Computed values

monoclinic As₂Se₃(010) on top of cubic BaSnO₃(100)
functional: r2SCAN+rVV10
ideal work of separation (W_sep): 0.521 J/m^2
closest atomic contact across the interface: 2.78 Å
dipole-induced potential shift at the interface: -0.185 eV

tetragonal Ta₄N₅(100) on top of monoclinic BiSe₂(101̄)
functional: r2SCAN+rVV10
remark: this method failed a lab check: work of separation
ideal work of separation (W_sep): 2.12 J/m^2